Calculated properties

Calculations on chalcopyrite cadmium silicon phosphide (+2% biaxial strain parallel to (100), zero out-of-plane strain) with r2SCAN0 yield a calculated minimum direct band gap of 2.924 eV. Measurements on unstrained CdSiP2 (chalcopyrite, I-42d) find a smallest direct gap of 2.71 eV (90 K, thermoreflectance).
Calculations on monoclinic Zn₂CdRbCsO₄ (Cm, monoclinic) with PBEsol yield a static relative permittivity of 13.7.
Calculations on BaCuO4 (P-1) with LAK (remark: doubtful: it includes the strain energy of another functional's geometry) yield a ΔEf of -1.36 eV per atom.
Calculations on Ti3In5 (Pmmm) with AM05 (remark: doubtful: it includes the strain energy of another functional's geometry) yield a ΔEf of -0.15 eV per atom.